Computed values

* TiB2 in #191, Pt dissolved, element-rich limits at μi = μi(pure element) or where a vacancy formation energy reaches zero, other compounds neglected: optB86b-vdW on r2SCAN geometries (remark: not checked against measurements; may not be converged with the cell's size; this route is in doubt) activation energy for interstitial diffusion at equilibrium under Ti-rich conditions, referenced to the most stable site 7.88 eV, activation energy for interstitial diffusion at equilibrium under B-rich conditions, referenced to the most stable site 9.23 eV